Calculations on the (100) surface of SrCaZnSb2 in Cmc21 (ending in SrCaZnSb2 over SrCaZnSb2, from the bulk band edges) with HSE yield an ionization potential of 3.77 eV.
Calculations on a (110)-oriented CaGeSiO<sub>5</sub> surface in C2/c (O termination above Ca, from the bulk band edges) with r²SCAN yield an ionization potential of 7.96 eV.
Calculations on a (100)-oriented CaB<sub>4</sub>O<sub>7</sub> surface in Pmn2<sub>1</sub> (CaO termination above B, from the bulk band edges) with r²SCAN yield an ionization potential of 5.65 eV.
Calculations on a (001)-oriented TlCl<sub>2</sub> surface in I4<sub>1</sub>/a (Cl termination above Tl, from the bulk band edges) with r2SCAN+rVV10 yield an ionization potential of 7.55 eV.
With r2SCAN+rVV10, we obtain for the (110) surface of NbS2Cl2 in C2/m (ending in Cl over S, from the bulk band edges) an ionization potential of 6.24 eV.
With r²SCAN, we obtain for the (0001) surface of LaIr3Si7 in R-3c (ending in half a plane of La over 3 Si, from the bulk band edges) an ionization potential of 3.94 eV.
With r²SCAN, we obtain for a (100)-oriented NaBC<sub>4</sub>O<sub>8</sub> surface in Cmcm (O termination above O and C, from the bulk band edges) an ionization potential of 8.01 eV.
With HSE, we obtain for the (101) surface of CoF2 in P42/mnm (ending in F over Co, from the bulk band edges) an ionization potential of 7.72 eV.
With HSE, we obtain for a (20-1)-oriented TaMg<sub>2</sub>N<sub>3</sub> surface in C2/c (TaMg2N3 termination above TaMg2N3, from the bulk band edges) an ionization potential of 5.18 eV.
Calculations on a (100)-oriented Zr<sub>6</sub>O<sub>11</sub> surface in Pmm2 (Zr<sub>2</sub>O<sub>4</sub> (out of Zr<sub>3</sub>O<sub>6</sub>) termination above Zr<sub>3</sub>O<sub>5</sub>, from the bulk band edges) with HSE yield an ionization potential of 3.12 eV.
With r²SCAN, we obtain for the (010) surface of marcasite-type RuP2 in Pnnm (ending in P over Ru, from the bulk band edges) an ionization potential of 5.86 eV.
Calculations on a (100)-oriented SnAg<sub>2</sub>TeS<sub>2</sub> surface in Cmc2<sub>1</sub> (Ag termination above S, from the bulk band edges) with r2SCAN+rVV10 yield an ionization potential of 5.32 eV.
With r²SCAN, we obtain for a (20-1)-oriented Li<sub>2</sub>O<sub>2</sub> surface in C2/m (Li termination above O, from the bulk band edges) an ionization potential of 4.15 eV.
Calculations on a (11-1)-oriented RbSbO<sub>2</sub> surface in C2/c (O termination above Sb, from the bulk band edges) with HSE yield an ionization potential of 5.52 eV.
With r²SCAN, we obtain for a Nd3RuO7(100) slab in Amm2 (Nd2O3 termination above 2 O, from the bulk band edges) (remark: 4f levels left out) an ionization potential of 4.22 eV.
Calculations on the (11-20) surface of K2MnF6 in P63mc (ending in 2 F over K2MnF2, from the bulk band edges) with HSE yield an ionization potential of 10.27 eV.
With r2SCAN+rVV10, we obtain for the (10-17) surface of SrCaTe2 in R-3m (ending in half a plane of Ca over Te, from the bulk band edges) an ionization potential of 4.53 eV.
With r²SCAN, we obtain for a (100)-oriented Cs<sub>2</sub>H<sub>2</sub>SiP<sub>4</sub>O<sub>14</sub> surface in P-1 (HO<sub>2</sub> termination above O, CsO<sub>3</sub>, Cs, 2 P, P, P and 4 O, from the bulk band edges) an ionization potential of 7.32 eV.
With r²SCAN, we obtain for the (210) surface of MgS in F-43m (ending in half a plane of S over Mg, from the bulk band edges) an ionization potential of 6.99 eV.
Calculations on a (010)-oriented Bi<sub>2</sub>CsBr<sub>7</sub> surface in P-1 (Br termination above Br and Cs, from the bulk band edges) with HSE yield an ionization potential of 7.23 eV.
Calculations on a (01-12)-oriented AlLaH<sub>6</sub> surface in R-3m (H termination above 2 H, from the bulk band edges) with HSE yield an ionization potential of 6.10 eV.
Calculations on the (100) surface of TiGeO4 in I-4m2 (ending in TiGeO4 over TiGeO4, from the bulk band edges) with HSE yield an ionization potential of 8.20 eV.
With r²SCAN, we obtain for the (100) surface of MgZnS2 in Pna21 (ending in MgZnS2 over MgZnS2, from the bulk band edges) an ionization potential of 6.56 eV.
With r²SCAN, we obtain for a (101)-oriented Sc<sub>2</sub>Ba<sub>3</sub>O<sub>6</sub> surface in I4/mmm (ScO termination above O, from the bulk band edges) an ionization potential of 4.21 eV.